| compound | case | functional | remark | molecular adsorption energy (negative if bound) [eV] |
|---|---|---|---|---|
| a-HfO2 with a surface OH coverage of 6.7 per nm² | H2O adsorbed on a full inhibitor layer of iodoethane (bound by EtI → C2H5* + I*; 1.7 per nm²), in-plane cell area 1.19 nm² | ωB97M-V//r²SCAN+rVV10 | r2SCAN+rVV10 missed its lab check on layers' densities and losses; one patch of a glass that a learned potential made | -0.80 |